Q: What does LAK on r2SCAN geometries give for a Ga atom (bonded to 4 O; 3.16 Å from the defect) at an O vacancy holding one H (charge -1; as H on metal; the missing O was bonded to 3 In; nearest metals In at 1.6 Å, In at 1.9 Å, In at 2.1 Å, Zn at 3.0 Å and Zn at 3.3 Å) in a-InGaZnO<sub>4</sub> at a low density of 4.75 g/cm³ (remark: such values missed their lab check; a learned potential made the glass; it may ionize in a larger cell; metals trap two of the electrons, and in HSE06 such forms are almost never as stable as charge +1)?
A: The quadrupole coupling C_Q of ⁷¹Ga is -17.6 MHz.

Q: What does r2SCAN meta-GGA give for a Ga atom (bonded to 5 O at 1.86 to 2.07 Å) in amorphous 1:3:2 indium-gallium-zinc oxide (quenched, defect-free, sample ID 2) (remark: such values missed their lab check; a learned potential made the glass)?
A: The quadrupole coupling C_Q of ⁷¹Ga is 11.5 MHz and the field-gradient asymmetry η is 0.14.